K2SrSnS4 (space group I-42m) | r²SCAN+D3(BJ) | minimum optical phonon frequency ω_min at the Γ point (imaginary modes negative) 70.57 cm^-1 | direction-averaged optical dielectric constant 4.298 | long-wavelength index of refraction (isotropic average) 2.073 | extraordinary minus ordinary refractive index 0.070
TiZn₃ (space group P6₃/mmc) | rMS-RPBEl (remark: doubtful: it includes the strain energy of another functional's geometry) | ΔHf -0.2 eV per atom
Ga₂Sc₂AlN₅ (space group R3m), at 9 GPa | DD-r²SCANH | computed VBM–CBM gap 2.0 eV
LT-TiPtGe, ε_biax = +3% in the (110) plane | PBEsol (remark: without LO-TO splitting) | highest phonon wavenumber at q = 0 (without LO–TO splitting) 240 cm^-1
IrSi (space group P4/nmm) | LDA (remark: doubtful) | average electron speed at the Fermi level 4.518 10⁵ m/s
Co₅IrNi₃ (space group P31m) | PBEsol | ΔHf 0.0 eV per atom
CaAu₅Zn (space group I-4m2) | HSE06 | average volume per atom 19 A^3/atom
Zn₃Au₄Sn (space group Im-3m) | PET-OMat-S (machine-learned potential) (remark: doubtful: the cell is unstable against strain in DFT) | GH 6.33 GPa | Young's modulus (Voigt–Reuss–Hill average) 18.53 GPa | C11 89.27 GPa | C12 84.91 GPa | C44 12.45 GPa | Poisson's ratio (Hill) 0.464
TaPd5 (space group Cmmm) | HSE06 | computed VBM–CBM gap 0.0 eV
La₂PdCuGe₂ (space group P-6m2) | r²SCAN | average volume per atom 23 A^3/atom
NaBeSb (space group P-6m2) | RPA@r²SCAN | ΔHf -0.3 eV per atom
Ga₂NP (space group Pmc2₁), at the lattice parameters of Al₂NP | HSE06 | computed smallest valence-to-conduction band gap at the same k-point 1.296 eV